Calculated properties

1. asymmetric 69° grain boundary (-3 -7 5)/(3 -1 11) in L10 TiAl: DFT-r2SCAN (remark: without spin, though a magnetic state lies lower) V$_{xs}$/A 0.29 Å, min. Al-Al interatomic distance, d$_{min}$ 2.55 Å, shortest Al–Ti interatomic distance 2.59 Å, min. Ti-Ti interatomic distance, d$_{min}$ 2.54 Å